Within r2SCAN+rVV10//rev-vdW-DF2, an adlayer of tmm on Ru(10-15) (1.35 nm² cell, tmm: trimethylenemethane) (remark: may be too high, as it was run without spin) is found to have an E_f per adsorbate at 0.7 nm⁻² (average, referenced to CH₄(g) and H₂(g)) of 2.10 eV, an E_f per adsorbate at 1.5 nm⁻² (average, referenced to CH₄(g) and H₂(g)) of 2.18 eV, an E_f per adsorbate at 3.0 nm⁻² (average, referenced to CH₄(g) and H₂(g)) of 2.40 eV and an E_f per adsorbate at 3.7 nm⁻² (average, referenced to CH₄(g) and H₂(g)) of 2.80 eV.

Within optB88-vdW//rev-vdW-DF2, NH-covered Mo/Si-terminated tetragonal MoSi₂(110) (lateral cell area: 1.25 nm²) (remark: not checked against measurements; the surface itself rearranges; at best metastable in rev-vdW-DF2; may be far too high, as forms that rebuild the surface were set aside) is found to have an E_f per adsorbate at 13.6 nm⁻² (average, referenced to NH₃(g) and H₂(g)) of -0.07 eV and an E_f per adsorbate at 15.2 nm⁻² (average, referenced to NH₃(g) and H₂(g)) of 0.19 eV.

Mo/N-terminated β-Mo₂N(001) covered with atomic bromine (lateral cell area: 1.08 nm²) was studied in rev-vdW-DF2 (remark: not checked against measurements), where its mean formation energy per adsorbate at 0.9 per nm², against Br₂(g) equals -2.74 eV, its mean formation energy per adsorbate at 1.9 per nm², against Br₂(g) equals -2.73 eV, its mean formation energy per adsorbate at 3.7 per nm², against Br₂(g) equals -2.67 eV, its mean formation energy per adsorbate at 5.6 per nm², against Br₂(g) equals -2.63 eV, its mean formation energy per adsorbate at 6.5 per nm², against Br₂(g) equals -2.45 eV and its mean formation energy per adsorbate at 7.4 per nm², against Br₂(g) equals -2.27 eV.

Within optB88-vdW//rev-vdW-DF2, an adsorbed layer of CN on Si-terminated NbSi₂(101̄2) (lateral cell area: 1.53 nm²) (remark: not checked against measurements; lies above a mixture of thinner and denser layers in rev-vdW-DF2) is found to have a mean formation energy per adsorbate at 7.8 per nm², referenced to CH₄(g), NH₃(g) and H₂(g) of 2.28 eV.

O adlayer on the mixed Hf/N-terminated HfN(100) surface (lateral cell area: 1.03 nm²) was studied in optB88-vdW//rev-vdW-DF2 (remark: not checked against measurements; the surface itself rearranges; the program warned about an electronic state), where its mean formation energy per adsorbate at 3.9 per nm², against O₂(g) equals -3.98 eV.

an adlayer of TaCp on Si-terminated TaSi2(10-12) (1.53 nm² cell) was studied in RPBE//rev-vdW-DF2 (remark: not checked against measurements), where its E_form per adsorbate (mean, 0.7 nm⁻², reference states Ta(s), CH₄(g), H₂(g)) equals 4.71 eV and its E_form per adsorbate (mean, 1.3 nm⁻², reference states Ta(s), CH₄(g), H₂(g)) equals 4.84 eV.

Within rev-vdW-DF2, CHC on RuAl(110) with mixed Al/Ru termination (lateral cell area: 1.01 nm²) (remark: not checked against measurements) is found to have an E_f per adsorbate at 1.0 nm⁻² (average, referenced to CH₄(g) and H₂(g)) of 2.27 eV, an E_f per adsorbate at 2.0 nm⁻² (average, referenced to CH₄(g) and H₂(g)) of 2.21 eV, an E_f per adsorbate at 3.0 nm⁻² (average, referenced to CH₄(g) and H₂(g)) of 2.24 eV, an E_f per adsorbate at 3.9 nm⁻² (average, referenced to CH₄(g) and H₂(g)) of 2.22 eV, an E_f per adsorbate at 4.9 nm⁻² (average, referenced to CH₄(g) and H₂(g)) of 2.42 eV and an E_f per adsorbate at 5.9 nm⁻² (average, referenced to CH₄(g) and H₂(g)) of 2.53 eV.

Within RPBE//rev-vdW-DF2, an adlayer of acac on Al/Rh-terminated RhAl(110) (1.01 nm² cell, acac: acetylacetonate) (remark: not checked against measurements; the surface itself rearranges) is found to have a mean formation energy per adsorbate at 4.9 per nm², referenced to CH₄(g), H₂O(g) and H₂(g) of 7.29 eV.